Calculated properties

Li2Ba2AgAsTe2 [P63/mmc]; r²SCAN+rVV10; shear elastic modulus 24 GPa; modulus of elasticity 59 GPa
Li4O4Ti [#63]; r²SCAN+rVV10; calculated E_g 5.20 eV
double perovskite Ca3O6W; r²SCANh; total magnetic moment per atom 0.00 Bohr magnetons per atom
VO(SO4) [Cc]; r²SCAN+U+rVV10; shear elastic modulus 53 GPa; modulus of elasticity 131 GPa
Na2O12RhScSi4 [#13]; r2SCAN; volumetric mass density 3.75 g cm⁻³; decomposition energy (negative if stable) 5 meV atom⁻¹; cohesive energy 5.97 eV atom⁻¹
Al3BCaO7 [#5]; HSE06; HSE06 Fermi surface complexity factor for electrons 1; HSE06 conduction-band effective mass in the light-mass direction 0.44 m_e; HSE06 conduction-band effective mass in the heavy-mass direction 0.50 m_e; minimum same-k energy spacing from the lowest conduction band to the next near the conduction band minimum in HSE06 2.06 eV; assured Fermi surface complexity factor for electrons from HSE06 1; assured electron density-of-states effective mass (HSE06) 0.47 m_e
N2STi3 [#194]; r2SCAN; ΔH_f -1.77 eV atom⁻¹
O32PdSn7Sr16 [#2]; r²SCANh; volumetric mass density 5.79 g cm⁻³